Computed values

Calculations on LiSnH in P2_1/m with PBEsol yield a volume per atom of 16.1 A^3/atom.